Computed values

[r²SCAN+rVV10] orthorhombic (Pca2_1) Hf0.5Zr0.5O2(001) ferroelectric capacitor with Ti-terminated TiN(111) electrodes at zero bias, 6 cation planes thick, ordered alloy, rock-salt TiN strained to fit the film, abrupt single-domain model, polarization counted from cubic fluorite, planes counted from the interface that the polarization points away from (remark: not checked against measurements; the film became distorted at an interface): out-of-plane polar offset Δz(cation–anion) at cation plane 2 = 0.24 Å, out-of-plane polar offset Δz(cation–anion) at cation plane 3 = 0.25 Å, out-of-plane polar offset Δz(cation–anion) at cation plane 4 = 0.25 Å, out-of-plane polar offset Δz(cation–anion) at cation plane 5 = 0.17 Å
[r²SCAN+rVV10] ferroelectric o-phase (Pca21) Hf0.5Zr0.5O2 (001) layer between two grounded Mo (110) contacts, 8 cation planes thick, ordered alloy, bcc Mo strained to fit the film, abrupt single-domain model, polarization counted from cubic fluorite, with 1/2 O removed and 1/2 N added for each outermost cation at its top interface, polarized toward the top interface, planes counted from the interface that the polarization points away from (remark: not checked against measurements): out-of-plane polar offset Δz(cation–anion) at cation plane 2 = 0.27 Å, out-of-plane polar offset Δz(cation–anion) at cation plane 3 = 0.28 Å, out-of-plane polar offset Δz(cation–anion) at cation plane 4 = 0.28 Å, out-of-plane polar offset Δz(cation–anion) at cation plane 5 = 0.29 Å, out-of-plane polar offset Δz(cation–anion) at cation plane 6 = 0.28 Å, out-of-plane polar offset Δz(cation–anion) at cation plane 7 = 0.30 Å
[r²SCAN+rVV10] a shorted capacitor of polar (Pca21) Hf0.5Zr0.5O2 (001) between Pt(110) electrodes, 8 cation planes thick, ordered alloy, fcc Pt strained to fit the film, abrupt single-domain model, polarization counted from cubic fluorite, polarized from bottom to top, with one O moved from the film's outermost layer into the electrode at the top interface, one per 79 Å², neutral cell, planes counted from the interface that the polarization points away from (remark: not checked against measurements; the electrode is strained by up to 5.7%; an electrode reconstructed; the defect is spread over several sites): out-of-plane polar offset Δz(cation–anion) at cation plane 2 = 0.31 Å, out-of-plane polar offset Δz(cation–anion) at cation plane 3 = 0.32 Å, out-of-plane polar offset Δz(cation–anion) at cation plane 4 = 0.32 Å, out-of-plane polar offset Δz(cation–anion) at cation plane 5 = 0.32 Å, out-of-plane polar offset Δz(cation–anion) at cation plane 6 = 0.33 Å, out-of-plane polar offset Δz(cation–anion) at cation plane 7 = 0.34 Å